Relaxed structures from a DFT study of gaseous SeCl(NHtBu); name: (tert-butylamido)chloroselenium

They can include metastable forms and fragments. An ion may have rearranged or come apart. Learned potentials proposed many of the starting structures.

The neutral form of SeCl(NHtBu) (4 C, 1 Cl, 10 H, 1 N and 1 Se atoms, singlet), relaxed in ωB97X-D3(BJ):
17
pbc="F F F"
Se -0.109 -1.307 2.429
Cl 0.665 -3.219 1.633
C 1.084 0.976 0.533
C -0.092 0.191 -0.046
C -1.091 1.148 -0.707
C 0.404 -0.844 -1.065
N -0.837 -0.469 1.052
H 1.58 1.542 -0.269
H 1.827 0.307 0.99
H 0.738 1.685 1.302
H -1.965 0.599 -1.095
H -0.621 1.669 -1.554
H -1.447 1.899 0.015
H 1.124 -1.535 -0.603
H -0.435 -1.439 -1.458
H 0.896 -0.342 -1.914
H -1.721 -0.862 0.757

The cation of SeCl(NHtBu) (4 C, 1 Cl, 10 H, 1 N and 1 Se atoms, charge +1, doublet), relaxed in ωB97X-D3(BJ):
17
pbc="F F F"
Se -1.53 0.928 1.951
Cl -3.592 1.237 1.731
C 1.151 0.152 1.033
C 0.174 -0.07 -0.12
C 0.083 -1.552 -0.504
C 0.522 0.806 -1.329
N -1.186 0.342 0.332
H 2.16 -0.145 0.716
H 1.208 1.215 1.325
H 0.899 -0.467 1.911
H -0.655 -1.712 -1.304
H 1.062 -1.887 -0.877
H -0.189 -2.172 0.363
H -0.212 0.677 -2.14
H 1.507 0.509 -1.718
H 0.564 1.87 -1.053
H -1.966 0.27 -0.316

The anion of SeCl(NHtBu) (4 C, 1 Cl, 10 H, 1 N and 1 Se atoms, charge -1, doublet), relaxed in ωB97X-D3(BJ):
17
pbc="F F F"
Se 0.015 2.619 -1.334
Cl -1.078 1.724 2.928
C 0.936 -0.573 0.994
C 0.088 -0.038 -0.17
C 0.704 -0.455 -1.505
C -1.353 -0.564 -0.053
N 0.048 1.427 -0.027
H 0.937 -1.676 0.989
H 1.976 -0.219 0.902
H 0.526 -0.214 1.951
H 1.712 -0.027 -1.622
H 0.095 -0.116 -2.355
H 0.781 -1.554 -1.538
H -1.788 -0.235 0.904
H -1.967 -0.164 -0.876
H -1.369 -1.666 -0.101
H -0.263 1.732 0.914

The neutral form of Se(NHtBu) (4 C, 10 H, 1 N and 1 Se atoms, doublet), relaxed in ωB97X-D3(BJ):
16
pbc="F F F"
Se -2.261 -1.007 1.594
C 0.884 0.237 1.182
C -0.068 0.015 -0.001
C 0.118 1.112 -1.053
C 0.167 -1.364 -0.623
N -1.466 0.107 0.465
H 1.934 0.172 0.854
H 0.711 -0.527 1.955
H 0.72 1.228 1.633
H -0.067 2.11 -0.62
H 1.149 1.1 -1.439
H -0.569 0.964 -1.901
H 1.205 -1.446 -0.981
H -0.01 -2.157 0.118
H -0.514 -1.527 -1.472
H -1.933 0.983 0.29

The cation of Se(NHtBu) (4 C, 10 H, 1 N and 1 Se atoms, charge +1, singlet), relaxed in ωB97X-D3(BJ):
16
pbc="F F F"
Se -2.63 -1.054 0.71
C 0.94 0.307 1.159
C -0.033 -0.009 0.011
C 0.017 1.081 -1.073
C 0.184 -1.399 -0.56
N -1.396 0.099 0.612
H 1.963 0.312 0.756
H 0.882 -0.454 1.951
H 0.748 1.3 1.596
H -0.184 2.08 -0.658
H 1.027 1.095 -1.506
H -0.703 0.873 -1.879
H 1.194 -1.442 -0.992
H 0.116 -2.177 0.216
H -0.535 -1.631 -1.361
H -1.59 1.018 1.017

The anion of Se(NHtBu) (4 C, 10 H, 1 N and 1 Se atoms, charge -1, singlet), relaxed in ωB97X-D3(BJ):
16
pbc="F F F"
Se -0.282 -1.825 2.318
C -0.907 1.008 -0.774
C -0.088 0.024 0.079
C 0.472 -1.086 -0.829
C 1.066 0.776 0.75
N -0.989 -0.48 1.127
H -1.761 0.493 -1.248
H -1.307 1.815 -0.139
H -0.293 1.454 -1.577
H -0.349 -1.598 -1.361
H 0.985 -1.836 -0.207
H 1.175 -0.683 -1.581
H 0.668 1.587 1.38
H 1.751 1.205 -0.003
H 1.622 0.086 1.403
H -1.764 -0.939 0.661
